Q: What does DFT-PBEsol give for Mg2Pd3Zn4 (C2/m)?
A: The volume is 15 Å³/atom.